Within r2SCAN, CsNaO2 in C2/c is found to have a mean distance from the Na site to its 4 nearest neighbours of 2.259 Å.
Na2HgSiSe3Te in Cm was studied in PBEsol, where its mean distance from the Na site to its 4 nearest neighbours equals 2.983 Å.
Within HSE06, ScNaV2O7 in C2 is found to have a mean distance from the Na site to its 4 nearest neighbours of 2.351 Å.